{"compound": "TaYC2", "space_group": "Pnma", "method": "r2SCAN", "computed energy band gap [eV]": 0.00}